Calculated properties

With r²SCAN+U, we obtain for tetragonal Mn₂O₆Sr₃ (I4/mmm, tetragonal) a 1D u_rms(Sr) at 298 K of 0.074 Å, a 1D u_rms(Mn) at 298 K of 0.058 Å and a 1D u_rms(O) at 298 K of 0.084 Å.
With r²SCAN+U, we obtain for MgMnTi2O6 (R3) a 1D u_rms(Mg) at 298 K of 0.073 Å, a 1D u_rms(Mn) at 298 K of 0.074 Å, a 1D u_rms(Ti) at 298 K of 0.062 Å and a 1D u_rms(O) at 298 K of 0.073 Å.